First-principles data

Q: What does r2SCAN give for Tm2HfN3 (Immm)?
A: The least plasma energy over polarisations is 5.42 eV, the ratio of the second-greatest to the greatest of the three principal plasma energies is 0.97, the share of sunlight that a flat surface absorbs is 37 %, the transmittance of daylight through a film 200 nm thick is 23 %, the plasmonic quality −ε1/ε2 at 555 nm is 0.00 and the reflectance at 555 nm is 8 %.